Simulation summary

Task: estimate the GGA-PBEsol result for a Pb dopant on a Si site (Pb(Si)) in hexagonal Nb5Si3 in P63/mcm (1 out of 12).
Answer: DOS within ~0.4 eV of EF 0.615 states/eV per atom

Q: What does LAK give for a vanadium dopant on a Nb site (16-fold site) in rhombohedral NbBe3 in R-3m (1 out of 12)?
A: The DOS within ~0.4 eV of EF is 0.264 states/eV per atom.

Q: What does r²SCAN give for cubic CoRhHfSc in F-43m?
A: The DOS within ~0.4 eV of EF is 0.402 states/eV per atom, the spin polarization ratio near the Fermi energy is 48.52 % and the maximum spin magnetic moment on a single atom is 1.430 μB.

Q: What does HSE give for monoclinic Mo4TaSi3 in C2/c?
A: The DOS within ~0.4 eV of EF is 0.472 states/eV per atom.

Task: estimate the HSE result for orthorhombic Ni5Ir5La2 in Pmmm.
Answer: DOS within ~0.4 eV of EF 0.555 states/eV per atom

Task: estimate the HSEsol+SOC result for orthorhombic GaSc2YO in Cmcm.
Answer: DOS within ~0.4 eV of EF 0.556 states/eV per atom

Q: What does WC give for a Ru dopant on an Ir site (Ru(Ir)) (site 1 of 3) in tetragonal Ga3InIr4La2 in P-4m2 (doped with 25% ruthenium)?
A: The DOS within ~0.4 eV of EF is 0.547 states/eV per atom.

Task: estimate the HSE result for neutral antisite Al on the W sublattice (Al(W)) in hexagonal AlWNb2C2 in P63mc (48-atom simulation cell).
Answer: DOS within ~0.4 eV of EF 0.283 states/eV per atom

Task: estimate the HSEsol result for a neutral missing Zr atom (v(Zr)) in tetragonal Ag3ZrSc4 in P4/mmm (32-atom simulation cell).
Answer: DOS within ~0.4 eV of EF 0.791 states/eV per atom

Q: What does r²SCAN give for Si substituting for Ge in TiRuGe in Pnma (1 in 8)?
A: The DOS within ~0.4 eV of EF is 0.458 states/eV per atom.

Q: What does r²SCAN give for a neutral missing P atom (v(P)) (site 1 of 2) in monoclinic La5P4Sb in C2/m (30-atom simulation cell)?
A: The DOS within ~0.4 eV of EF is 0.284 states/eV per atom.

Task: estimate the M06-SX result for a Pb dopant on an Al site (Pb(Al)) in hexagonal AlTi4CN2 in P63/mmc (doped with 25% lead).
Answer: DOS within ~0.4 eV of EF 0.248 states/eV per atom

Q: What does GGA-PBEsol give for a neutral missing N atom (v(N)) (site 2 of 3) in orthorhombic Zr2Hf4C3N3 in Pmm2 (24-atom simulation cell)?
A: The DOS within ~0.4 eV of EF is 0.260 states/eV per atom.

Task: estimate the r²SCAN result for orthorhombic WTiB2 in Amm2.
Answer: DOS within ~0.4 eV of EF 0.209 states/eV per atom

Q: What does SG4 give for a neutral B vacancy in HfZr2B6 in P-31m (27-atom cell)?
A: The DOS within ~0.4 eV of EF is 0.199 states/eV per atom.

Q: What does vdW-DF-cx give for Co2NiCu3 in P3m1?
A: The DOS within ~0.4 eV of EF is 0.933 states/eV per atom and the maximum spin magnetic moment on a single atom is 1.581 μB.